crystal & system & functional & mean length of its W-W bonds to the surface (before the kick) [Å] & mean length of its W-H bonds to the surface (before the kick) [Å] & q(W) of the kicked atom (Bader partitioning, before recoil) [e] & mean Bader charge on the bonded H neighbors before the kick [e] & mean Bader charge on the bonded W neighbors before the kick [e] \\
\hline
(110) surface of tungsten, initially bare, with 14.2 hydrogen atoms added per square nanometer & recoil ejection of W from the surface, kick along the outward normal to the W atom, which has 10 W-W and 3 W-H bonds to the surface and lies 1.10 Å below the highest atom, 0.85 nm² cell at 0 K & r2SCAN & 2.89 & 1.99 & 0.35 & -0.41 & 0.24 \\